DFT results

Q: What does PBEsol+DMFT give for MnRuCoGa (space group R3m)?
A: The maximum PM-phase persistent d-shell moment is 3.062 Bohr magnetons and the max. d-shell μ_inst is 3.334 Bohr magnetons.

Task: estimate the PBEsol+DMFT result for Ni3Pt (space group P63/mmc).
Answer: maximum PM-phase persistent d-shell moment 0.334 Bohr magnetons, max. d-shell μ_inst 1.056 Bohr magnetons and QP mass enhancement 2.010

Q: What does PBEsol+DMFT give for TiZnAl (space group P6₃/mmc) (-2% uniaxial strain along [1-100])?
A: The maximum PM-phase persistent d-shell moment is 0.156 Bohr magnetons, the max. d-shell μ_inst is 1.707 Bohr magnetons and the QP mass enhancement is 1.193.

Q: What does PBEsol+DMFT give for MnRh₅Cu₂ (space group I4/mmm) (+1.6% biaxial strain in the (100) plane)?
A: The maximum PM-phase persistent d-shell moment is 3.350 Bohr magnetons and the max. d-shell μ_inst is 3.595 Bohr magnetons.

Q: What does PBEsol+DMFT give for Gd₃FeIn (space group Pm3̄m)?
A: The maximum PM-phase persistent d-shell moment is 0.227 Bohr magnetons, the max. d-shell μ_inst is 1.660 Bohr magnetons and the QP mass enhancement is 1.108.

Q: What does PBEsol+DMFT give for CrMo₃ (space group Fm3̄m) (at 5 GPa)?
A: The maximum PM-phase persistent d-shell moment is 0.179 Bohr magnetons, the max. d-shell μ_inst is 1.981 Bohr magnetons and the QP mass enhancement is 1.174.

Q: What does PBEsol+DMFT give for Mn₃Sn (space group Pm3̄n) (on the lattice of V3Sn)?
A: The maximum PM-phase persistent d-shell moment is 3.055 Bohr magnetons and the max. d-shell μ_inst is 3.337 Bohr magnetons.

Q: What does PBEsol+DMFT give for PtPdSb₄ (space group P4/mmm)?
A: The maximum PM-phase persistent d-shell moment is 0.008 Bohr magnetons, the max. d-shell μ_inst is 0.726 Bohr magnetons and the QP mass enhancement is 1.005.